DFT (LDA) predicts that monoclinic (P21/c) Hf0.5Zr0.5O2 where Al occupies 3.12% of the cation sites and F occupies 1.56% of the anion sites (stress-free, one quasi-random Zr16Hf15AlO63F cell) (remark: not checked against measurements) has a mean optical permittivity of 5.06. DFT (LDA) predicts that monoclinic (P21/c) HfO2 with W on 12.5% of the cation sites and compensating vacancies on 6.25% of the cation sites (stress-free, one quasi-random Hf26W4O64 cell) (remark: not checked against measurements) has a mean optical permittivity of 5.21. DFT (LDA) gives tetragonal P42/nmc HfO2 (clamped to the polar phase's (111) plane at +1% biaxial strain, in its own lowest orientation) (remark: not checked against measurements) a mean optical permittivity of 5.20. hybrid DFT (HSE06) gives polar orthorhombic (Pca21) HfO2 with Al on 12.5% of the cation sites and compensating vacancies on 3.12% of the O sites, with the dopants clustered on neighbouring sites (stress-free, Hf28Al4O62 cell) (remark: not checked against measurements) a mean optical permittivity of 4.21. DFT (LDA) gives t-phase (P42/nmc) HfO2 with an uncompensated O-vacancy concentration of 1.56% of O sites (clamped to the polar phase's (001) plane at -2% biaxial strain, in its own lowest orientation, Hf32O63 cell) (remark: not checked against measurements) a mean optical permittivity of 5.42. DFT (LDA) predicts that Ba-doped tetragonal (P42/nmc) Hf0.5Zr0.5O2 with Ba on 3.12% of cation sites and compensating vacancies on 1.56% of O sites (clamped to the polar phase's (001) plane at 0% biaxial strain, in its own lowest orientation, one quasi-random Zr16Hf15BaO63 cell) (remark: not checked against measurements; the tetragonal cell is distorted, and is tetragonal only on average) has a mean optical permittivity of 5.33. DFT (r2SCAN) gives monoclinic (P21/c) ZrO2 with Gd on 12.5% and Si on 6.25% of cation sites and compensating vacancies on 3.12% of O sites (stress-free, one quasi-random Zr26Gd4Si2O62 cell) (remark: not checked against measurements) a mean optical permittivity of 4.58. hybrid DFT (HSE06) predicts that t-phase ZrO2 (P42/nmc) doped with 3.12% Y (cation-site basis) and 1.56% F (anion-site basis) (stress-free, one quasi-random Zr31YO63F cell) (remark: not checked against measurements) has a mean optical permittivity of 4.68. r²SCAN+rVV10 predicts that polar orthorhombic (Pca21) Hf0.5Zr0.5O2 with Y on 12.5% of the cation sites and W on 6.25% of the cation sites (stress-free, one quasi-random Hf13Zr13Y4W2O64 cell) (remark: not checked against measurements) has a mean optical permittivity of 4.90. r²SCAN+rVV10 gives t-ZrO2 (space group P42/nmc) co-doped with 6.25% Al and 3.12% Ge on cation sites plus 1.56% compensating V_O per O site (stress-free, one quasi-random Zr29Al2GeO63 cell) (remark: not checked against measurements; the tetragonal cell is distorted, and is tetragonal only on average) a mean optical permittivity of 4.92. DFT (PBEsol) gives tetragonal (P42/nmc) HfO2 with Zn on 9.38% of the cation sites and compensating vacancies on 4.69% of the O sites (stress-free, one quasi-random Hf29Zn3O61 cell) (remark: not checked against measurements; the tetragonal cell is distorted, and is tetragonal only on average) a mean optical permittivity of 5.03. hybrid DFT (HSE06) gives Y,Ta-codoped polar orthorhombic Hf0.5Zr0.5O2 (Pca2₁) with 3.12% Y and 3.12% Ta on the cation sites (stress-free, one quasi-random Hf15Zr15YTaO64 cell) (remark: not checked against measurements) a mean optical permittivity of 4.55. DFT (r2SCAN) predicts that silicon-doped ZrO2, monoclinic P21/c polymorph, 6.25% cation-site doping (clamped to the polar phase's (111) plane at -1% biaxial strain, in its own lowest orientation, one quasi-random Zr30Si2O64 cell) (remark: not checked against measurements; the monoclinic phase is strongly distorted) has a mean optical permittivity of 4.74. DFT (PBEsol) gives Er-doped tetragonal (P42/nmc) Hf0.5Zr0.5O2 with Er on 18.8% of cation sites and compensating vacancies on 4.69% of O sites (stress-free, one quasi-random Hf13Zr13Er6O61 cell) (remark: not checked against measurements; the tetragonal cell is distorted, and is tetragonal only on average; nearer to cubic than to tetragonal) a mean optical permittivity of 5.15. hybrid DFT (HSE06) predicts that Si-doped t-HfO2 (P42/nmc, 12.5% Si on cation sites) (stress-free, one quasi-random Hf28Si4O64 cell) (remark: not checked against measurements; the tetragonal cell is distorted, and is tetragonal only on average; the cell is held, and may deform if free) has a mean optical permittivity of 4.23. DFT (LDA) predicts that t-phase ZrO2 (P42/nmc) doped with 12.5% V (cation-site basis) and 6.25% N (anion-site basis) (stress-free, one quasi-random Zr28V4O60N4 cell) (remark: not checked against measurements; the tetragonal cell is distorted, and is tetragonal only on average) has a mean optical permittivity of 6.07.